{"compound": "ZnAl2O4 spinel", "method": "AMSET without the carriers' screening of phonons (r²SCAN's bands fitted to HSE06's, with spin-orbit coupling)", "mobility of electrons at 900 K by AMSET [cm²/(V s)]": 13, "peak power factor with electrons at 900 K by AMSET [μW/(cm K²)]": 2.3, "Seebeck coefficient with 10¹⁹ electrons per cm³ at 900 K by AMSET [μV/K]": -282, "peak figure of merit with electrons at 900 K for an assumed lattice": 0.17, "mobility of electrons at 900 K by AMSET along the second-best axis [cm²/(V s)]": 13, "rate at which polar phonons scatter electrons in the pure crystal at 900 K [per ps]": 327.7}
{"compound": "TbBiSe3", "space_group": "R3m", "method": "PBEsol, with HSE06's band energies", "weighted electron mobility, the mobility times the density-of-states mass to the power 3/2 [cm²/(V s)]": 24, "electron mobility along c [cm²/(V s)]": 41}
{"compound": "Mg6SeS5", "space_group": "C2/m", "method": "HSE", "calculated least direct gap [eV]": 3.63, "density [g/cm³]": 2.96, "energy above competing phases [meV/atom]": 10}
{"compound": "Au4 Si1", "space_group": "I-42m, #121", "method": "r²SCAN", "formation energy [eV/atom]": -0.02}
{"compound": "Ca3Pd2Zn9", "space_group": "Immm", "method": "r²SCAN", "net magnetic moment [μB/atom]": 0.00}
{"compound": "CoIn2Si2", "space_group": "C2/m", "method": "r²SCAN", "formation energy [eV/atom]": 0.11}
{"compound": "N1 Sn1 Zr2", "space_group": "P63/mmc, #194", "method": "r²SCAN", "density [g/cm³]": 7.56, "energy above competing phases [meV/atom]": 54, "cohesive energy [eV/atom]": 6.08, "states at Fermi level [per eV per atom]": 0.42}
{"compound": "CaAg2Ga", "space_group": "Pnma", "method": "r²SCAN, from the optical spectrum", "plasma energy of the free electrons [eV]": 2.92}
{"compound": "Ag1 O2 Tm1", "space_group": "R-3m, #166", "method": "HSE", "remark": "4f levels left out", "calculated band gap [eV]": 3.65}
{"compound": "orthorhombic LiVO(PO4)", "method": "r²SCAN+U", "net magnetic moment [μB/atom]": 0.00}
{"compound": "Ag2 Cd1 Se3 Si1 Te1", "space_group": "Cm, #8", "method": "HSE", "lattice thermal conductivity in its best direction at 300 K by the Boltzmann equation in HSE06 [W/(m K)]": 0.92}
{"compound": "AgMn(PO4)2", "space_group": "P21/c", "system": "temperature: 300", "method": "r²SCAN+U", "share of the heat-carrying phonons' scattering that is by four-phonon collisions at 300 K by the Boltzmann equation in r2SCAN+U [%]": 10.0, "free path beyond which half of the heat is carried at 300 K by the Boltzmann equation in r2SCAN+U [nm]": 24.7}
{"compound": "tau-MnAl", "space_group": "P4/mmm, #123", "method": "r²SCAN", "formation energy [eV/atom]": -0.32, "experiment": "MnAl (phase not stated): formation enthalpy = -43.4 kJ/mol"}
{"compound": "Ba2 Ge5 Pt3", "space_group": "Ibam, #72", "system": "(321) surface", "method": "r²SCAN", "surface energy [J/m2]": 0.78}
{"compound": "Ag1 Rb1 S3 Zr1", "space_group": "P21/m, #11", "method": "a photodiode's simulation (drift-diffusion, with HSE06's gap and carriers and r²SCAN+rVV10's spectrum)", "bandwidth-efficiency product [GHz]": 0.00, "quantum efficiency at 980 nm [%]": 0.00}
{"compound": "Be1 Hg1 Se2", "space_group": "I-42d, #122", "method": "TASK", "calculated excess of the least direct gap over the band gap in TASK [eV]": 0.00}